Calculated properties

At the r2SCAN level, Y2IrSe (No. 166) shows a density of states at the Fermi level with spin-orbit coupling of 0.63 per eV per atom.

According to r2SCAN, Ca5Pd6Ge6 (No. 229) (remark: metallic, and in good metals electrons carry most of the heat) has an electronic contribution to the thermal conductivity at room temperature (Wiedemann–Franz law) of 37 W/(m K), a B/G ratio of 1.77, a longitudinal elastic wave velocity (vl) of 4.73 km/s, a transverse wave speed cT of 2.68 km/s, a Debye-averaged speed of sound of 2.98 km/s, a Debye temperature of 328 K and a minimum phonon thermal conductivity of 0.77 W/(m K).

At the r2SCAN level, AuSc4TeSe2 (No. 10) shows a per-atom electron population of the occupied Au(5d) states of 9.6, a centre of gravity of the occupied Au 5d states with respect to the Fermi energy of -5.21 eV, a per-atom electron population of the occupied Sc(3d) states of 1.9, a centre of gravity of the occupied Sc 3d states with respect to the Fermi energy of -2.62 eV, a per-atom electron population of the occupied Te(5s) states of 1.7 and a centre of gravity of the occupied Te 5s states with respect to the Fermi energy of -12.69 eV.

At the r2SCAN+rVV10 level, C8H20BiCuI5N (No. 2) shows a hull distance of 55 meV/atom, a cohesive energy (E_coh) of 3.77 eV per atom, a density of 3.52 g cm⁻³ and a DFT+SOC formation energy of -0.229 eV per atom.

At the r2SCAN level, CaAuZn2Ga (No. 44) shows a Ga quadrupolar coupling magnitude of 9.79 MHz and a Ga NQR frequency ν_NQR (highest line) of 5.35 MHz.

According to r2SCAN+rVV10, CdGaCl3 (No. 62) has a formation enthalpy of -1.17 eV per atom.

According to GW (G0W0@HSE06), Cu2CdGeTeSe3 (No. 8) has a VBM quasiparticle weight Z of 0.74 and a quasiparticle weight at the conduction band minimum of 0.78.

At the r2SCAN level, VMnFeSi (F-43m) shows an average Bader volume of V of 8.8 Å³, an average Bader volume of Mn of 11.0 Å³, an average Bader volume of Fe of 11.6 Å³ and an average Bader volume of Si of 12.1 Å³.

At the r2SCAN+rVV10 level, Rb3TbHo2Se6 (C2/m) (remark: 4f levels left out) shows a hull distance of 0.0 meV/atom and a density of 5.64 g cm⁻³.

At the HSE06 level, Ba2GaAsP (Pmmn) shows a calculated VBM–CBM gap of 0.00 eV.

At the r2SCAN+U level, Mg2Ta2VO8 (No. 15) shows a G of 69.9 GPa, a tensile modulus of 182 GPa, a transverse contraction ratio of 0.30, a density of 6.70 g cm⁻³, a bulk modulus −V(∂P/∂V) of 152 GPa and a universal anisotropy of 0.26.

At the r2SCAN+U+rVV10 level, Rb3Mn2Br5Cl2 (No. 139) shows an electron effective mass m* of 0.44 m₀.

According to r2SCAN, calcium magnesium disilicate (No. 15) has a mean net atomic charge of Ca from Bader analysis of 1.61 e, a mean net atomic charge of Mg from Bader analysis of 1.76 e, a mean net atomic charge of Si from Bader analysis of 3.33 e and a mean net atomic charge of O from Bader analysis of -1.67 e.

At the r2SCAN+U level, Co2Mn(PO4)2 (No. 14) shows a distance between the nearest phosphorus and oxygen atoms of 1.53 angstrom, a distance between the nearest cobalt and oxygen atoms of 1.98 angstrom and a distance between the nearest manganese and oxygen atoms of 2.11 angstrom.

According to r2SCAN, Rb5Ni2O4 (P-1) has a per-atom electron population of the occupied Rb(4p) states of 5.9, a normalized first moment of the occupied Rb 4p projected density of states about the VBM of -12.45 eV, a per-atom electron population of the occupied Ni(3d) states of 8.4, a normalized first moment of the occupied Ni 3d projected density of states about the VBM of -2.66 eV, a per-atom electron population of the occupied O(2p) states of 5.2 and a normalized first moment of the occupied O 2p projected density of states about the VBM of -3.61 eV.

According to r2SCAN, LaTi2Ni2 (No. 139) has a G of 34.0 GPa, a tensile modulus of 91.5 GPa, a transverse contraction ratio of 0.35, a density of 6.41 g cm⁻³, a bulk modulus −V(∂P/∂V) of 97.7 GPa and a universal anisotropy of 0.49.